Computed values

When monoclinic Ge₃SiO₈ [#10] (under biaxial strain of +1.6% in the (010) plane) is calculated with HSE06@PBE, the theoretical band gap Eg is 3.81 eV.